r2SCAN gives an Ag1 Cu3 Lu4(110) slab (Im-3m, No. 229) an E_surf of 1.28 J m⁻².
r²SCAN+U predicts that Fe6 Mn6 O32 Zn11 (C2/m, No. 12) (remark: the magnetic order is undecided) has a net magnetization of 0.18 μB/atom.
r2SCAN predicts that Li3 N1 O3 Si1 Sr1 (P-1, No. 2) has a formation energy from the elements of -2.22 eV/atom.
r²SCAN+rVV10 gives S1 Si1 Te1 (P2₁/c, No. 14) a bulk modulus of 14 GPa.
PBEsol predicts that Cs1 K2 Pd4 Sn2 (Fmm2, No. 42) has a bulk modulus of 16 GPa.
r²SCAN+rVV10 predicts that NbTe4 (P4/mcc) has a density of 6.77 g/cc, an E_hull (compound itself excluded from the hull) of 17 meV/atom, a cohesive energy (E_coh) of 3.69 eV/atom and a density of states at the Fermi level of 0.29 per eV per atom.
r2SCAN gives Cu6 O8 Pt1 (Immm, No. 71) a calculated band gap Eg of 0.00 eV.
r2SCAN predicts that CaIn2O4 (P4122) has a net magnetization of 0.00 μB/atom.